DFT results

Within PBEsol on r²SCAN+rVV10 geometries, a free-standing ZrO2 slab (parent phase: monoclinic P21/c, orientation: (001), cation layers: 6) (HF coverage of 1 per 27 Å² on each side) (remark: not checked against measurements; sensitive to the arrangement of H) is found to have a size of the vacuum-level shift from one face to the other of 0.00 eV.
An O atom (neighbours Ga at 1.82 Å (which has 4 O), Ga at 1.93 Å (6 O), Ga at 1.98 Å (4 O); 2.76 Å from the defect) at interstitial H (charge -1; as H on metal; nearest metals Ga at 1.7 Å, In at 2.0 Å, Ga at 3.1 Å, Ga at 3.2 Å and Ga at 3.2 Å) in indium gallium oxide (amorphous, 1 In per 5 Ga) was studied in r²SCAN ΔSCF (remark: not checked against measurements; a learned potential made the glass; usually not the lowest form at this charge; includes a lasting rearrangement of the glass; without the cell's charged background, about 0.2 eV higher per unit of positive charge), where its O 1s XPS binding energy shift vs. the mean over O atoms in the defect-free film equals -0.78 eV.
Within LAK on r²SCAN geometries, an O atom (bonded to 2 In and 1 Ga; 3.77 Å from the defect) at interstitial H (charge -1; as H on metal; nearest metals In at 1.7 Å, Ga at 1.9 Å, Ga at 2.9 Å, In at 3.4 Å and In at 3.5 Å) in non-crystalline InGaZnO4 (remark: such values missed their lab check; a learned potential made the glass; usually not the lowest form at this charge) is found to have a nuclear quadrupole coupling constant C_Q of ¹⁷O of 5.92 MHz.
Within B2GP-PLYP-D3(BJ)//ωB97X-D3(BJ), cleavage of the Ga(AsH3)–Cl bond in gas-phase GaCl(AsH3) (remark: not checked against measurements) is found to have a dissociation energy at 0 K of 4.69 eV.
Within HSE06//r²SCAN+rVV10, fluorinated monoclinic HfO2 (001) surface with 7.6 F in bridging sites per nm², after 7.6 HF per nm² adsorbed (lateral cell area of 1.05 nm²) (remark: a rebuilt layer, which a real surface needn't reach; the starting surface has a lower form) is found to have a slab VBM vs. vacuum of -8.55 eV and a CBM of the slab vs. vacuum of -2.74 eV.
Within LAK + Boltzmann transport with a constant mean free path, Pb3 Te1 Zr5 (P63/mcm) (r2SCAN-relaxed structure) (remark: the same calculation in r2SCAN missed its lab check) is found to have an ordinary Hall coefficient R0 at 295 K in a weak field parallel to a (negative for electron-like carriers) of 20.3 ×10⁻¹⁰ m³/C, an ordinary weak-field Hall coefficient at 295 K with the field along the c axis (negative for electron-like carriers) of -21.6 ×10⁻¹⁰ m³/C and a direction-averaged initial slope dρ_H/dB of the ordinary Hall resistivity at 295 K (negative if electron-like) of 6.33 ×10⁻¹⁰ m³/C.
Within LDA, CaTiO3 (perovskite, 8 f.u. cell, 1 Sc in place of Ti, 1 F in place of O) (lowest-energy configuration found, zero stress, space group P1, pseudocubic axes with a ≤ b ≤ c) (remark: not checked against measurements) is found to have a unit cell parameter a of 3.773 Å, a b-axis lattice constant of 3.788 Å, a c-axis lattice constant of 3.798 Å, a cell volume per formula unit of 54.27 Å^3, a mean angle subtended at a shared anion by adjacent octahedral cations of 151.6 ° and a maximum lattice angle deviation from 90° of 1.5 °.
An O atom (bonded to 2 In and 2 Zn; 3.72 Å from the defect) at interstitial H (charge +1; as a hydroxyl; nearest metals In at 2.6 Å, Zn at 2.6 Å, In at 2.7 Å, In at 2.8 Å and Ga at 3.2 Å) in amorphous In-Ga-Zn oxide (In:Ga:Zn = 4:1:1) was studied in r²SCAN (remark: such values missed their lab check; a learned potential made the glass), where its nuclear quadrupole coupling constant C_Q of ¹⁷O equals -2.01 MHz and its electric-field-gradient (EFG) asymmetry η equals 0.76.
An interstitial N atom in hafnium metal (P63/mmc) (energetically preferred site, N with 6 neighboring Hf, referenced to N2 gas) was studied in r²SCAN (remark: this method missed its lab check on heats of solution), where its dissolution energy neglecting zero-point vibrations equals -4.31 eV and its E_sol (with ZPE) equals -4.30 eV.
Within PBEsol (partly with r²SCAN force constants) + T-matrix and Boltzmann transport, a substitutional Sn impurity at the C site in 4H-carborundum (4H phase, 1×10²⁰ cm⁻³ defects on C h sites, charge state +2, without free-carrier scattering, orientationally averaged) (remark: the same calculation in r2SCAN missed its lab check on dopants that give free carriers; rough, as its electronic state depends on the k-points; the force constants are rough; sensitive to a small gap between the defect's levels) is found to have a lattice thermal conductivity κL at 300 K in the mass-only approximation for defect scattering of 149 W/m·K.
The etch step PF3(g) → F (on 2 Zn) + PF2 (on 1 O and 1 Zn) (PF3 breaking its P-F bond) on ZnO(10-10) (wurtzite, P6_3mc, clean surface) (periodic slab with a lateral area of 1.34 nm²) was studied in r²SCAN+rVV10 (remark: not checked against measurements), where its relative energy of the product (separated reactants = 0) equals -1.61 eV.
rutile TiO2 with 1 Al for Ti and 1 F for O in 8 formula units (lowest arrangement found, (101) film clamped to the lattice of SnO2, space group P1, the ideal rutile cell's axes) was studied in LDA (remark: the same calculation in PBEsol on the r2SCAN+rVV10 structure missed its lab check; for one orientation of the dopants), where its optical relative permittivity parallel to a equals 5.83, its high-frequency dielectric constant along b equals 5.80 and its high-frequency dielectric constant along c equals 7.12.
Within r²SCAN-D4//ωB97X-D3(BJ), electron-impact dissociative attachment of IrH(CO)3 gas forming Ir(CO)3 and H⁻ (remark: not checked against measurements) is found to have a reaction threshold energy from thermochemistry at 0 K of 2.57 eV.
A substitutional Ag impurity at the Sn site in ordered inverse spinel dizinc stannate (P4122) was studied in DD-RSH-CAM (remark: less sure for a partly filled d or f shell; the host's gap may be too wide), where its (+/0) CTL above the VBM equals 1.72 eV, its donor ionization energy (+/0) equals 3.05 eV, its acceptor ionization energy (0/−) equals 2.24 eV, its (0/−) CTL below the CBM equals 2.54 eV, its (−/2−) CTL above the VBM equals 3.56 eV and its (−/2−) CTL below the CBM equals 1.22 eV.
A substitutional Sn impurity at the Si site in cobalt disilicide (Fm-3m) (rich conditions defined by equilibrium with the elemental solids or by vacancy formation energies falling to zero, other intermetallic or compound phases disregarded) was studied in optB86b-vdW on r²SCAN geometries (remark: not checked against measurements), where its solution energy of Sn under Co-rich conditions, relative to bulk Sn equals 0.98 eV and its solution energy of Sn under Si-rich conditions, relative to bulk Sn equals 1.65 eV.
Within TASK on r²SCAN+rVV10 geometries, a PbTiO3(001) thin-film capacitor (polar tetragonal P4mm phase) with Rh-terminated RhAl(001) electrodes at zero bias (short circuit) (16 cation planes thick, ending in TiO2 below and PbO above, CsCl-type RhAl strained to fit the film, abrupt single-domain model, polarized away from the top interface) (remark: not checked against measurements; the electrode is strained by up to 7.8%; carriers spilled into the film in r2SCAN+rVV10, so barriers and fields reflect a pinned band edge, not the interface) is found to have an E⊥ in the film (normal to the film plane, negative if opposing P) of -4.4 MV/cm.
Within r²SCAN+rVV10, wurtzite GaN with In on 25% of the cation sites (stress-free, one quasi-random Ga36In12N48 cell) is found to have an ECN of Ga of 4.0, an average bond length lav of Ga of 1.956 Å, an ECN of In of 4.0, an average bond length lav of In of 2.127 Å, an ECN of N of 3.8 and an average bond length lav of N of 1.984 Å.
Within r²SCAN, a Ga atom (bonded to 5 O; 3.77 Å from the defect) at an O vacancy holding one H (charge +1; as H on metal; the missing O was bonded to 4 Ga; nearest metals Ga at 1.8 Å, Ga at 2.0 Å, Ga at 2.2 Å, Ga at 2.2 Å and Ga at 3.3 Å) in indium gallium oxide (amorphous, 1 In per 2 Ga) (remark: such values missed their lab check; a learned potential made the glass) is found to have a NQCC C_Q for Ga-71 of -14.3 MHz and an electric-field-gradient (EFG) asymmetry η of 0.66.
Within HSE06 ΔSCF on r²SCAN geometries, a vacancy of O in cubic Sc2O3 (Ia-3) (charge 0, atom: O with 4 Sc at 2.10 to 2.14 Å, 2.7 Å from the defect) (remark: such values missed their lab check) is found to have a ΔBE(O 1s) vs. defect-free bulk of -0.03 eV.
the fragmentation of surface-bound Al(N(CH3)2)3I into Al(N(CH3)2)2I and N(CH3)2 adsorbates on the aluminum-terminated (110) face of Al3Ta was studied in harmonic transition-state theory on optB88-vdW//rev-vdW-DF2 (remark: the same calculation in rev-vdW-DF2 missed its lab check on barriers; the barrier may be too low, as DFT didn't follow the whole path), where its log10 of the forward rate coefficient in s⁻¹ at 200 °C equals 10.0, its log10 of the forward rate coefficient in s⁻¹ at 300 °C equals 10.5, its log10 of the forward rate coefficient in s⁻¹ at 400 °C equals 10.8 and its log10 of the site-normalized backward rate constant in s⁻¹ at unit coverages, 300 °C equals 0.7.
Within PBEsol ΔSCF on r²SCAN+rVV10 geometries, an F atom (bonded to W; F-W 1.90 Å) of intact adsorbed WF6 on bare C54-TiSi2(001) (coverage 0.64 per nm²) (remark: its lab check passed, but had no case like this; the thin slab distorts; the surface is metastable, as it has a lower form; at best metastable, as a reacted form is lower) is found to have a F 1s core-level binding energy relative to EF (calibrated against one experimental peak) of 683.02 eV.
the second intermediate in the aqueous cleavage of the Si-N bond of Si(NH2)2F-NHSiH3 (a cluster model of silicon nitride) by HF (3 further explicit waters, etchant at 1 mol/L, associative path; at this point: adduct) was studied in ωB97M-V/SMD//B3LYP-D4, where its Wiberg bond index (WBI) for the Si-N bond to the departing group equals 0.66, its IAO partial charge of the central Si equals 1.83 e, its IAO partial charge of the leaving nitrogen atom equals -1.20 e and its Wiberg bond order (WBO) of the new silicon–oxygen bond equals 0.34.
Within LDA, Y-doped wurtzite Al0.83Sc0.17N with Y on 2.08% of cation sites (σ = 0, Al39Sc8YN48 SQS (one configuration), homogeneous P reversal, wurtzite → h-BN-like → inverted wurtzite) is found to have a ferroelectric polarization Ps along c, half of the total reversal 2P_s of 123.0 μC/cm2.
A Zn atom (bonded to 5 O; to 4 O without the defect; 3.15 Å from the defect) at an O vacancy holding two H (charge 0; as two H on metals; the missing O was bonded to 2 In and 2 Zn; nearest metals Zn at 2.1 Å, Zn at 2.2 Å, In at 2.2 Å, In at 2.5 Å and Zn at 3.5 Å) in amorphous 1:1:2 indium-gallium-zinc oxide was studied in r²SCAN (remark: not checked against measurements; a learned potential made the glass; with the core hole its sign may differ), where its initial-state contribution to the Zn 1s binding energy shift from the average over Zn atoms in the defect-free film equals -0.09 eV and its initial-state Zn 1s core-level binding energy shift relative to the same atom in the defect-free structure equals -0.14 eV.
Within PBEsol + non-self-consistent spin-orbit coupling on rescaled r²SCAN geometries, a free-standing 0.56 nm thick (10-10) film of molybdenum monophosphide (P-6m2) (asymmetric slab of 4 atomic layers, P-terminated top surface, T = 300 K, transport along [0001]) (remark: not checked against measurements) is found to have a ballistic electrical conductance per unit width with a rigid -0.2 eV shift of the Fermi level of 7.07 G₀/nm, a ballistic electrical conductance per unit width with a rigid -0.1 eV shift of the Fermi level of 6.09 G₀/nm, a ballistic electrical conductance per unit width with a rigid +0.1 eV shift of the Fermi level of 4.65 G₀/nm and a ballistic electrical conductance per unit width with a rigid +0.2 eV shift of the Fermi level of 4.97 G₀/nm.
Within ωB97M-V/SMD//B3LYP-D4, the first intermediate in the aqueous cleavage of the Si-Si bond of SiH2(OH)-Si(OH)3 (a cluster model of silicon) by HF2⁻ (3 further explicit waters, etchant at 1 mol/L, associative path; at this point: adduct) is found to have a Wiberg bond index of the Si–Si bond to the leaving group of 0.85, an IAO partial charge of the central Si of 0.75 e, an IAO partial charge of the leaving silicon atom of 1.52 e and a Wiberg bond order (WBO) of the new silicon–fluorine bond of 0.46.
Within transition-state theory with Eckart tunneling on PW6B95-D3(BJ)//ωB97X-D3(BJ), the gas-phase reaction MoO2Br2 + SiF(OH)(OSiH3)2 → MoO2(OSiF(OSiH3)2)Br + HBr (second reactant: a molecular model of a silanol beside a fluoride; surface modeled: silica) (remark: not checked against measurements) is found to have a log10 k_HPL at 100 °C (k in cm³/molecule/s) of -22.4, a log10 k_HPL at 200 °C (k in cm³/molecule/s) of -21.4, a log10 k_HPL at 300 °C (k in cm³/molecule/s) of -20.6 and a log10 k_HPL at 400 °C (k in cm³/molecule/s) of -20.1.
Within PBE0-D3(BJ), gaseous LiBr is found to have a dipole moment of 7.12 D, a HOMO energy level of -6.77 eV, a computed HOMO–LUMO gap of 5.36 eV, a ZPE of 3.4 kJ/mol, a standard entropy S° at 298 K of 224 J/(mol K) and a harmonic IR peak position of the most intense band of 566 cm-1.
the gas-phase dissociation Et2S2 → CH3CHSSCH2CH3 + H (parent molecule: diethyl disulfide) was studied in B2GP-PLYP-D3(BJ)//ωB97X-D3(BJ) (remark: not checked against measurements), where its dissociation energy at 0 K equals 3.90 eV.
Within optB88-vdW//rev-vdW-DF2, SiCl2N(C(CH3)(NCH(CH3)2))(CH(CH3)2)* → SiClN(C(CH3)(NCH(CH3)2))(CH(CH3)2)* + Cl* on the Ni-terminated δ-Ni2Si(100) surface (axes b < a < c) (remark: the same calculation in rev-vdW-DF2 missed its lab check; the barrier may be too low, as DFT didn't follow the whole path) is found to have a transition-state energy relative to the adsorbed reactant of 0.22 eV.
Within r²SCAN+rVV10//rev-vdW-DF2, Ni(acac)2* → Ni(acac)* + acac* on Ni(111) (acac: acetylacetonate) (remark: the same calculation in rev-vdW-DF2 missed its lab check; close to its periodic image, so may depend on the cell's size; no saddle, and the path may rise further) is found to have an apparent activation energy along the proposed path, relative to the reactant in the gas phase of -2.55 eV.
one In atom replacing one Si atom 1.5 Å under the Si-terminated (011) face of IrSi (b < a < c setting) was studied in rev-vdW-DF2 (remark: metastable, as the impurity lies lower away from the site), where its Δz of In from the topmost clean-surface atoms (positive outward) equals -1.62 Å, its In displacement from the ideal lattice site equals 0.32 Å, its nearest-neighbor In–Ir distance equals 2.62 Å, its nearest-neighbor In–Si distance equals 2.75 Å, its In Bader charge equals 0.69 e and its largest shift in a host atom's position equals 0.44 Å.